Computed values

Calculations on Cd5BeS3Te3 [Cm, monoclinic] with HSE06 yield an average of the 4 shortest interatomic distances from the Be site of 2.344 Å.

Calculations on BeHgZn8Se6Te4 [C2, monoclinic] with HSE06 yield an average of the 4 shortest interatomic distances from the Be site of 2.355 Å.

Calculations on Mg2Be2Zn3S7 [Cm, monoclinic] with r2SCAN yield an average of the 4 shortest interatomic distances from the Be site of 2.156 Å.

With PBEsol, we obtain for Be2Hg2Se3Te [Cm, monoclinic] an average of the 4 shortest interatomic distances from the Be site of 2.350 Å.